r²SCAN+rVV10 run on cubic MgZn₃S₄ (P4̄3m), substrate: Si(001) finished: strain at the best simple match to Si(001) = 0.1 %, strain at the best match to Si(001) that keeps its symmetry = 0.1 %, strain at the best simple match to Si(001) that keeps its symmetry = 0.1 %, smallest cell that fits Si(001) within 2% = 30 Å²